First-principles data

- Hf3Co4Si4 in Immm: MACE-MPA-0 (machine-learned potential) energy of formation -0.81 eV per atom
- Ti3Mo2Pt in Cmmm: MS-PBEl (remark: doubtful: it includes the strain energy of another functional's geometry) energy of formation -0.48 eV per atom
- ZrCoGe in P4/nmm: vdW-DF2 energy of formation -0.49 eV per atom
- BaSr3O3 in R3m: MACE-MPA-0 (machine-learned potential) energy of formation -2.24 eV per atom
- CsMgTlCl6 in P312: HSE energy of formation -1.52 eV per atom
- WSb2S in C2/m: vdW-DF3-opt1 (remark: doubtful: it includes the strain energy of another functional's geometry) energy of formation -0.31 eV per atom
- RbLiZnO2 in C2/m: r²SCAN+D4 energy of formation -1.71 eV per atom
- Ti3FeN in Cmcm: HSE (remark: doubtful: it includes the strain energy of another functional's geometry) energy of formation -0.72 eV per atom
- Y2SnC in R-3m: r²SCAN+D3(BJ) energy of formation -0.73 eV per atom
- Zn3In2Se6 in R3: AM05 (remark: doubtful: it includes the strain energy of another functional's geometry) energy of formation -0.58 eV per atom
- Hf4MnRh3 in P4/mmm: r²SCAN energy of formation -0.71 eV per atom
- In6Ga6As11P in Amm2: HSE energy of formation -0.33 eV per atom
- FeB-type ZrGe: r²SCAN+D3(BJ) energy of formation -0.92 eV per atom
- ordered AgGe0.5Si0.5Te2 in Fmm2: optPBE-vdW (remark: doubtful: it includes the strain energy of another functional's geometry) energy of formation 0.01 eV per atom
- ZrNbTaAu2 in Cmcm: r²SCAN+SOC (remark: doubtful: it includes the strain energy of another functional's geometry) energy of formation -0.31 eV per atom
- ordered EuSe1.5S0.5 in Imm2: SOGGA (remark: doubtful: it includes the strain energy of another functional's geometry) energy of formation -1.36 eV per atom